Calculated properties

formula; space group; system; method; remark; result
HfO2; Pca21; C on O's site next to Sc on Hf's site, in its lowest form at each charge; r²SCAN; not checked against measurements; "relaxation volume (charge +3, Fermi level at the valence band top) 8.2 Å³; relaxation volume (charge +3, Fermi level at the conduction band bottom) 13.5 Å³; slope of the formation energy with tensile biaxial strain in the (001) plane (charge +3, Fermi level at the valence band top) -160 meV/%; slope of the formation energy with tensile strain under uniaxial stress along [100] (charge +3, Fermi level at the valence band top) -76 meV/%"
α-cristobalite SiO2(101) with a surface NH2 density of 4.9 nm⁻²; -; reaction N-H* + GaMe3 → N-GaMe2* + CH4 (first ligand exchange), in-plane supercell area of 1.63 nm²; r²SCAN+rVV10; "not checked against measurements; the surface is metastable, as it has a lower form"; "adsorption energy before reaction (negative if bound) -1.12 eV; reaction energy (from the separated reactants to the separated products) -1.15 eV; reaction energy (from the separated reactants to the separated products, at the best site found) -1.42 eV; reaction energy (from the separated reactants to the adsorbed products, before desorption) -1.37 eV; desorption energy of the gaseous product 0.22 eV"